Calculated properties

Q: What does HISS give for a Si dangling bond (backed by two Si and one Ge, a model of the Pb1 centre) with added OH near the interface of SiO$_{2}$ on strained Si$_{0.75}$Ge$_{0.25}$(001), lattice-matched in-plane to Si (1.0 Å deep in Si$_{0.75}$Ge$_{0.25}$, measured from interface 1) (remark: one site in one model; the site was built around H, so may be tight; a lower structure may be missing; not checked against measurements)?
A: The passivation reaction energy (negative if exothermic) exchanging atoms with O2 molecules and H2 molecules (Fermi level at mid-gap of Si0.75Ge0.25) is -4.04 eV and the passivation reaction energy (negative if exothermic) from H2O, releasing 1/2 H2 (Fermi level at mid-gap of Si0.75Ge0.25) is -1.28 eV.

Task: estimate the r²SCAN result for a Si dangling bond (backed by two Si and one O) with added OH near the interface of HfO2 on Si(001) (interface 2 (lower Si(001) face in contact with HfO$_{2}$), 0.6 Å into the Si) (remark: one site in one model; the site was built around H, so may be tight; a lower structure may be missing; not checked against measurements).
Answer: passivation reaction energy (negative if exothermic) exchanging atoms with O2 molecules and H2 molecules (Fermi level at mid-gap of Si) -4.88 eV and passivation energy with H$_{2}$O, releasing 1/2 H$_{2}$ (negative if exothermic, Fermi level at Si midgap) -2.40 eV

Task: estimate the HISS result for a Si dangling bond (backed by three Si) with added OH near the interface of Al2O3 on Si(001) (top interface Al$_{2}$O$_{3}$/Si(001), no. 1, 0.9 Å on the Si side) (remark: one site in one model; the site was built around H, so may be tight; a lower structure may be missing; the passivant also bonds to other atoms; not checked against measurements).
Answer: passivation reaction energy (negative if exothermic) exchanging atoms with O2 molecules and H2 molecules (Fermi level at mid-gap of Si) -4.41 eV and passivation energy with H$_{2}$O, releasing 1/2 H$_{2}$ (negative if exothermic, Fermi level at Si midgap) -1.65 eV